Calculations on Hf-doped Σ3 (112)[1-10] symmetric tilt grain boundary in bcc Mo (Γ = 1/0.73 atoms/nm²) with GGA-PBEsol (remark: the same calculation in r2SCAN missed its lab check) yield a segregation energy at the preferred site with respect to the substitutional position in bulk Mo (negative = exothermic) of -0.01 eV.